Computed values

- 2H-WSe2 (space group P6_3/mmc): DFT-HSE06 computed minimum direct band gap 1.937 eV [expt.: smallest direct gap 1.78 eV (2H, single crystal, 117 K, A exciton series limit, n = 2 to 5, thickness above 200 nm, exciton absorption series)]